According to AMSET without the carriers' screening of phonons (r²SCAN's bands fitted to HSE06's, with spin-orbit coupling), Al3InSb4 (P-43m, cubic) has a Seebeck coefficient with 10¹⁹ electrons per cm³ at 600 K by AMSET of -290 μV/K and a rate at which polar phonons scatter electrons in the pure crystal at 600 K of 22.1 per ps.
At the r2SCAN meta-GGA level, MoSn2S2 (Amm2, orthorhombic) shows a root-mean-square Fermi velocity of 10.53 10⁵ m/s, a plasma frequency along a of 1.31 eV, a plasma frequency along b of 8.01 eV, a plasma frequency along c of 7.92 eV and a mean plasma frequency within the layers in r2SCAN of 7.96 eV.
At the r2SCAN meta-GGA level, BiSiBO5 (P3_1, trigonal) shows a computed band gap of 4.30 eV.
At the r2SCAN meta-GGA level, ErMg2SeS2 (P-3m1) shows a density of 5.12 g/cm³, an energy above competing phases of 87 meV/atom and a states at Fermi level of 0.19 per eV per atom.
At the r2SCAN meta-GGA level, Al9Co3Pr2 (Cmcm, orthorhombic) (remark: 4f moments left out) shows a magnetic moment of 0.00 μB per atom.
According to r²SCAN+rVV10, NaB5N5(PF6) (P1) has a density of 2.32 g/cm³ and a cohesive energy of 5.71 eV/atom.
At the r²SCAN+rVV10 level, PbSe4 (P2_12_12_1, orthorhombic) shows a magnetic moment of 0.00 μB per atom.
According to r2SCAN meta-GGA, Hg3Mg2Ca3 (P6_3/mcm, hexagonal) has a formation energy of -0.46 eV per atom.